{"formula": "Pb3STe2", "sg": "I4/mmm", "xc": "PBE0", "calculated electronic band gap [eV]": 1.3}
{"formula": "hcp Co", "sg": "P63/mmc", "case": "+1.6% biaxial strain in the (0001) plane, other dimensions held", "xc": "PET-OMat-S (machine-learned potential)", "strain energy [meV atom⁻¹]": 6.946, "mean biaxial stress (tension positive) [GPa]": 6.347}
{"formula": "TaWRu2", "sg": "Pmmm", "case": "at 20 GPa", "xc": "AM05", "DOS near E_F (about ±0.2 eV) [states/eV per atom]": 0.965, "mean Fermi velocity ⟨v_F⟩ [10⁵ m/s]": 4.612}
{"formula": "AgZr2", "sg": "I4/mmm, tetragonal", "xc": "r²SCAN", "DOS near E_F (about ±0.2 eV) [states/eV per atom]": 0.540, "mean Fermi velocity ⟨v_F⟩ [10⁵ m/s]": 4.345}